DFT results

B2 ScRu [No. 221] (at 4 GPa) was studied in TPSS (remark: without LO-TO splitting), where its highest-frequency Γ mode without LO–TO splitting equals 234 cm-1. Within r2SCAN, ZnTiIr2 [Fm-3m] is found to have a crystallographic density Dx of 14.70 g cm⁻³, a mean nearest-neighbour distance of 2.633 Å, a lattice constant a of 6.081 Å and an avg. NN distance at the Ir site (8 neighbors) of 2.633 Å. rhombohedral LaYAl2O6 [No. 155] (+3.6% uniaxial strain parallel to [11-20]) was studied in r²SCAN+D3(BJ), where its uniaxial tensile stress (negative in compression) equals 11.00 GPa. hcp Au [No. 194] (+3.6% shear, axes [1-100] and [0001]) was studied in r2SCAN, where its lowest zone-centre optic mode frequency (negative when imaginary) equals 32.68 cm-1. Within HSE06@PBE, monoclinic MgCdZnO3 [No. 8] (+1% uniaxial strain parallel to [001]) is found to have a calculated direct gap Eg,dir of 2.410 eV. Within r2SCAN, rhombohedral Bi3SbS3Te3 [No. 160] (+2% uniaxial strain parallel to [1-100]) is found to have a calculated band gap of 0.5 eV. Pd4V2Si3 [Amm2] was studied in r2SCAN, where its crystallographic density Dx equals 8.056 g cm⁻³, its mean nearest-neighbour distance equals 2.442 Å, its lattice constant a equals 2.966 Å, its lattice parameter b equals 10.85 Å, its cell parameter along the c axis equals 7.834 Å and its avg. NN distance at the V site (11 neighbors) equals 2.731 Å. Within PBE, tetragonal FeO [No. 131] (remark: not the ground state) is found to have a crystallographic density Dx of 5.839 g cm⁻³, a mean nearest-neighbour distance of 1.914 Å, a lattice constant a of 2.794 Å, a cell parameter along the c axis of 5.236 Å and an avg. NN distance at the Fe site (4 neighbors) of 1.914 Å. In experiments on FeO (Fm-3m), the density is 5.75 g/cm³.